DFT results

According to HSE06, a neutral zinc antisite on the beryllium site (Zn<sub>Be</sub>) in orthorhombic ZnBeSe<sub>2</sub> (space group Pmc2<sub>1</sub>) (32-atom cell, from the pure elements) has an E<sub>form</sub> of 0.17 eV.
At the HSE06 level, the orthorhombic Sn<sub>2</sub>PbS<sub>2</sub>Se(110) surface (space group Cmc2<sub>1</sub>) (17.0 Å film) (remark: doubtful: the cells may differ in a second way, such as a distortion that only some of them made, so their differences needn't come from the stated change) shows a computed band gap of 1.57 eV.